DFT results

Task: estimate the SOGGA11 result for Ca$_3$MgAg$_2$Tl$_6$Al$_3$ in No. 22 (remark: doubtful: it includes the strain energy of another functional's geometry).
Answer: alloy formation enthalpy from the I$\bar{4}$m2 parent compounds CaMgTl$_2$Al and CaAgTl$_2$Al -1.765 meV atom⁻¹